YSbO2S [P21/m] / DFT-r2SCAN / splitting of the top two valence bands 0.62 eV
O13P4Pb3 [P-1] / DFT-r2SCAN / splitting of the top two valence bands 0.00 eV